Q: What does rev-vdW-DF2 give for MoPt2 in I4/mmm (remark: doubtful: the average over energy may be far from the value at the Fermi level itself, and can even change the other way)?
A: The near-Fermi-level density of states (DOS, window half-width ≈ 0.2 eV) is 0.771 states/eV per atom.

Q: What does DFT-PBEsol give for Pb5SnS5Se in P3m1 ((0001) in-plane biaxial strain of +2.4%) (remark: without LO-TO splitting)?
A: The highest Γ-point phonon frequency is 223 cm⁻¹.

Task: estimate the DFT-PBEsol result for CaAu2In in P4/mmm.
Answer: computed bandgap energy 0.00 eV

Q: What does PET-OMat-S (machine-learned potential) give for Ba3Sr in Cmmm (remark: without LO-TO splitting)?
A: The highest Γ-point phonon frequency is 83 cm⁻¹.

Q: What does TPSSh give for HfTiGe2O8 in I-4?
A: The computed lowest direct band-gap energy E_dir is 3.752 eV.

Task: estimate the DFT (LDA) result for Mg4CdSSe4 in Imm2.
Answer: computed lowest direct band-gap energy E_dir 2.001 eV

Q: What does DFT-r2SCAN give for CdY2ScN in P4/mmm (on the lattice of MgY2ScN)?
A: The product of resistivity and electron mean free path along the c direction is 19.23 10⁻¹⁶ Ω m².

Q: What does v2-sregTM give for PbSi3CGe3 in Amm2 ((010) in-plane biaxial strain of +2.25%)?
A: The computed bandgap energy is 0.00 eV.

Q: What does DFT-r2SCAN give for TaZr2Mn in Immm (in the TaNb2Mn lattice)?
A: The computed bandgap energy is 0.00 eV.

Q: What does DFT-PBEsol give for BaCu2HfTe4 in I222?
A: The cell volume per atom is 31.0 Å^3/atom.

Q: What does DFT (LDA) give for LiO4Cl in I-42m?
A: The Voigt–Reuss–Hill shear modulus is 20.35 GPa, the E_VRH is 51.57 GPa, the elastic modulus C11 is 75.54 GPa, the elastic modulus C12 is 41.38 GPa and the elastic modulus C13 is 26.68 GPa.

Q: What does SG4 give for Li2ZnBr3Cl in Cm (remark: doubtful)?
A: The directional harmonic mean hole mass ⟨1/mh*⟩⁻¹ is 1.778 m₀.

Task: estimate the r2SCAN+D3(BJ) result for SnS2 in R-3m (+1.5% uniaxial strain along [1-100]).
Answer: length of lattice vector a 3.697 Å, lattice parameter c 53.36 Å, density 4.365 g/cm³, mean nearest-neighbour distance 2.567 Å, smallest first-neighbour distance of sulfur 2.567 Å and first-shell S bond distance (max.) 2.591 Å
As measured, unstrained SnS2 (18R, R-3m) has a = 3.647, c = 53.118 Å. As measured, unstrained SnS2 (P-3m1) has a density of 4.49 g/cm³.

Task: estimate the WC result for MgHgTe2 in P3m1.
Answer: Debye temperature (elastic) 149.2 K

Q: What does PET-OMAD-S (machine-learned potential) give for stannite-type Cu2HgSiTe4?
A: The E_form is -0.07 eV per atom.

Task: estimate the PET-OMat-S (machine-learned potential) result for V3AuCu in I4mm.
Answer: bulk modulus B0 169 GPa